DFT results

PdNb2(100) surface (Fmmm) (9.0 Å film) was studied in optB86b-vdW, where its work function equals 4.10 eV. Ag2PdY3 (P4/mmm) was studied in MN15-L, where its density of states within about 0.4 eV of the Fermi level equals 0.882 states/eV per atom.